Simulation summary

When triclinic Cu4SSn2Te5 (P1) is calculated with GGA-PBEsol, the D(E) averaged from about 0.4 eV below to about 0.4 eV above EF is 0.267 states/eV per atom and the mixing energy relative to Cu2SnS3 and Cu2SnTe3 in the Cc structure is 12.55 meV/atom.
We ran LDA on a Mg_La^{0} center (next to 12 La) in cubic La7Mg (Fm-3m) (32-site supercell) and found that its D(E) averaged from about 0.4 eV below to about 0.4 eV above EF is 1.246 states/eV per atom.
When an Ag_Cu center in tetragonal CuPd2 (I4/mmm) (1 of 9 replaced) is calculated with HSE (remark: doubtful), the D(E) averaged from about 0.4 eV below to about 0.4 eV above EF is 0.502 states/eV per atom.
We ran GGA-PBEsol on a Ru_Pt center in cubic GaNiPtRh (F-43m) (1 of 8 replaced) and found that its D(E) averaged from about 0.4 eV below to about 0.4 eV above EF is 1.112 states/eV per atom, its spin polarisation near the Fermi level is -38.56 %, its net μ_spin per cell is 8.82 μ_B and its maximum site-projected spin moment is 0.835 μ_B.
We ran BLYP on a V_Ag^{0} center (site 1 of 7) in orthorhombic Ag14AuBi (Amm2) (32-site supercell) and found that its D(E) averaged from about 0.4 eV below to about 0.4 eV above EF is 0.292 states/eV per atom.
When Th3P4-type La3S4 is calculated with HISS (remark: doubtful: the average over energy may be far from the value at the Fermi level itself, and can even change the other way), the D(E) averaged from about 0.4 eV below to about 0.4 eV above EF is 0.572 states/eV per atom.
When HfCr2 (Fd-3m) is calculated with WC, the D(E) averaged from about 0.4 eV below to about 0.4 eV above EF is 0.736 states/eV per atom.
We ran HSE on a B_i^{0} center in trigonal AgAl5 (P3m1) (48-site supercell) and found that its D(E) averaged from about 0.4 eV below to about 0.4 eV above EF is 0.315 states/eV per atom.
When an Ag_Si center in tetragonal yttrium disilicide (12.5% Ag substitution) is calculated with HSEsol, the D(E) averaged from about 0.4 eV below to about 0.4 eV above EF is 0.269 states/eV per atom.
We ran GGA-PBEsol on trigonal Ge4Ni6Pt (P3m1) and found that its D(E) averaged from about 0.4 eV below to about 0.4 eV above EF is 0.588 states/eV per atom.
When tetragonal Ge7Rh5 (I4mm) is calculated with HSE, the D(E) averaged from about 0.4 eV below to about 0.4 eV above EF is 0.326 states/eV per atom.
When SrCo2Ga9 (P6/mmm) is calculated with r²SCAN (remark: doubtful), the D(E) averaged from about 0.4 eV below to about 0.4 eV above EF is 0.198 states/eV per atom.
We ran GGA-PBEsol on AgAu5Zn3Ga6 (C2/m) (far pair) and found that its D(E) averaged from about 0.4 eV below to about 0.4 eV above EF is 0.357 states/eV per atom and its defect–defect interaction energy (negative if attractive) is -0.004 eV.
We ran GGA-PBEsol on a N_i^{0} center in trigonal ordered Sr0.75Ca0.25Al2 (P3m1) (36-site supercell) and found that its D(E) averaged from about 0.4 eV below to about 0.4 eV above EF is 0.475 states/eV per atom.
We ran revTPSS on a Na_Si center (site 2 of 2) in trigonal dipalladium silicide (P31m) (1 of 9 replaced) and found that its D(E) averaged from about 0.4 eV below to about 0.4 eV above EF is 0.303 states/eV per atom.
We ran r²SCAN on rhombohedral Al3PdZr2 (R-3m) and found that its D(E) averaged from about 0.4 eV below to about 0.4 eV above EF is 0.804 states/eV per atom.
When cubic Co4InSe8 (F-43m) is calculated with HSE, the D(E) averaged from about 0.4 eV below to about 0.4 eV above EF is 0.329 states/eV per atom.
When a Sn_Zn center (6-fold site) in cubic NZn3Zr3 (Fd-3m) (1 of 12 replaced) is calculated with r²SCAN, the D(E) averaged from about 0.4 eV below to about 0.4 eV above EF is 0.581 states/eV per atom.
When a V_As^{0} center in tetragonal As2Ni4Sc (P42/mnm) (28-site supercell) is calculated with GGA-PBEsol, the D(E) averaged from about 0.4 eV below to about 0.4 eV above EF is 0.798 states/eV per atom.
When BaSrGa2Al2 (P4mm) is calculated with r²SCAN, the D(E) averaged from about 0.4 eV below to about 0.4 eV above EF is 0.268 states/eV per atom.
When tetragonal GaHfRh2 (I4/mmm) is calculated with HSE, the D(E) averaged from about 0.4 eV below to about 0.4 eV above EF is 0.207 states/eV per atom.
When Ba substituting for La (13-fold site) in Mg3La4Y (P4/mmm) (1 in 16) is calculated with r²SCAN, the D(E) averaged from about 0.4 eV below to about 0.4 eV above EF is 1.152 states/eV per atom.
When an In_Ga center in orthorhombic AlCa5Ga2 (Fmmm) (1 of 8 replaced) is calculated with HSE, the D(E) averaged from about 0.4 eV below to about 0.4 eV above EF is 0.565 states/eV per atom.
When RuPtGa2 (P4/mmm) is calculated with GGA-PBEsol, the D(E) averaged from about 0.4 eV below to about 0.4 eV above EF is 0.314 states/eV per atom.